Simulation summary

r2SCAN ΔSCF on r2SCAN+rVV10 geometries gives a surface Co atom (bonded to 9 Co, and to 2 C of the adsorbate; 0.1 Å above the adsorbate-free surface's top heavy atom) beside intact adsorbed aniline on adsorbate-free Co (0001) facet (adsorption density 1.19 nm⁻²) (remark: its lab check passed, but had no case like this; about the mean of a spin-split line) a Co 2p3/2 core-level shift with respect to the substrate line of -0.07 eV, an initial-state Co 2p3/2 chemical shift referenced to the substrate signal of -0.10 eV and a Co 2p3/2 XPS shift due to final-state effects, measured from the substrate's own peak of 0.03 eV.

PBEsol ΔSCF on r2SCAN+rVV10 geometries predicts that a surface Co atom (bonded to 7 Si, and to Cl of the adsorbate; 0.5 Å below the adsorbate-free surface's top heavy atom) beside adsorbed atomic Cl on clean CoSi2(111) surface with Si–Co–Si trilayer termination (adsorption density 0.91 nm⁻²) (remark: its lab check passed, but had no case like this) has a Co 2p3/2 core-level shift with respect to the substrate line of -0.31 eV.